DFT results

| Compound | Case | Functional | Remark | Result |
|---|---|---|---|---|
| hydroxylated monoclinic ZrO2 (-111) facet with 4.5 μ-OH groups per nm² | Br atom (in Br3Zr; bonded to Zr, and to Zr of the surface) of the adsorbed product of the step O-H* + ZrBr4 → O-ZrBr3* + HBr, surface coverage 0.75 nm⁻² | r2SCAN ΔSCF on r2SCAN+rVV10 geometries | not checked against measurements; the product may have lower forms | chemical shift ΔEb of the bromine 3d5/2 binding energy relative to bromine bonded to zirconium in ZrBr4 vapour -2.97 eV; initial-state component of the Br 3d5/2 binding energy shift with respect to Br bound to Zr in gaseous ZrBr4 -1.87 eV; Br 3d5/2 core-level shift minus its initial-state part, relative to Br bonded to Zr in gas-phase ZrBr4 -1.10 eV |
| hydroxylated bixbyite In2O3(111), with 3.4 bridging OH per nm² | Br atom (bonded to In of the surface; accepting an H bond from O) of reacted HBr (split into Br (on In) and H (on O)), coverage 0.56 per nm² | HSE06 ΔSCF on r2SCAN+rVV10 geometries | not checked against measurements; other products may be lower | chemical shift ΔEb of the bromine 3d5/2 binding energy relative to bromine bonded to hydrogen in HBr vapour -4.36 eV |
| clean CoSi2(111) with the surface stacking sequence Si/Co/Si | Br atom (bonded to Ti; one of 2 alike) of intact adsorbed TiBr4, surface coverage 0.91 nm⁻² | RPBE ΔSCF on r2SCAN+rVV10 geometries | not checked against measurements; partly dissociated, with a bond stretched by over 18%; at best metastable, as a reacted form is lower | Br 3d5/2 BE shift (after adding the work function of the surface without adsorbates, reference: Br attached to Ti in TiBr4 vapor) -2.26 eV |